Li6BrCl5 (space group C2/m) by r²SCAN → electric field gradient Vzz at Br -0.32 ×10²¹ V/m², ηQ(Br) 0.33, magnitude of CQ(Br) 2.37 MHz, position of the highest-frequency peak in the bromine NQR spectrum 1.21 MHz
Y4GaC2Bi (space group P-6m2) by r²SCAN → partial DOS of Y 4d states at EF per eV and Y atom 0.16, partial DOS of Ga 4s states at EF per eV and Ga atom 0.032, partial DOS of Ga 4p states at EF per eV and Ga atom 0.41, partial DOS of C 2p states at EF per eV and C atom 0.032, partial DOS of Bi 6s states at EF per eV and Bi atom 0.012, partial DOS of Bi 6p states at EF per eV and Bi atom 0.36
Y3Mg2Cu3 (space group P63/mcm) by r²SCAN → electric field gradient Vzz at Y -3.13 ×10²¹ V/m², ηQ(Y) 0.16, electric field gradient Vzz at Mg 0.22 ×10²¹ V/m², ηQ(Mg) 0.00, magnitude of CQ(Mg) 1.08 MHz, position of the highest-frequency peak in the magnesium NQR spectrum 0.323 MHz
CuAgAl (space group P21/m) by r²SCAN → occupation n_3d per Cu atom 9.8, occupied Cu 3d band center relative to the Fermi level -3.25 eV, occupation n_4d per Ag atom 9.8, occupied Ag 4d band center relative to the Fermi level -5.74 eV, occupation n_3p per Al atom 2.7, occupied Al 3p band center relative to the Fermi level -3.92 eV
Cs5Hg19 (space group I4/m) by r²SCAN → average net Bader charge per Cs atom 0.75 e, average net Bader charge per Hg atom -0.20 e
GdGeSbO6 (space group P312) by r²SCAN → ΔHf -2.33 eV per atom
K2TiSnO4 (space group Pmmn) by HSE → calculated lowest direct bandgap 3.92 eV, calculated electronic band gap Eg with SOC included 3.64 eV, calculated SOC-corrected minimum direct gap 3.92 eV
ordered Ba0.25Sr0.75Cl2 (space group Pm-3m) by r²SCAN+rVV10 → nearest-neighbour bond length d(Sr–Cl) 3.03 Å, nearest-neighbour bond length d(Ba–Cl) 3.11 Å
Cu6TiNbS8 (space group P-4m2) by r²SCAN → nearest-neighbour bond length d(Ti–S) 2.26 Å, nearest-neighbour bond length d(Nb–S) 2.30 Å, nearest-neighbour bond length d(Cu–S) 2.33 Å
SrAuO2 (space group Pmma) by r²SCAN → DOS at the Fermi level (SOC included) 0.13 per eV per atom
Y2Ni2Al3 (space group C2/m) by r²SCAN → density of states at the Fermi level 0.63 per eV per atom
SiS (space group Cmc21) by r²SCAN+rVV10 → second-order elastic constant C11 180 GPa, second-order elastic constant C12 15.0 GPa, second-order elastic constant C13 2.6 GPa, second-order elastic constant C22 26.1 GPa, second-order elastic constant C23 7.2 GPa, second-order elastic constant C33 102 GPa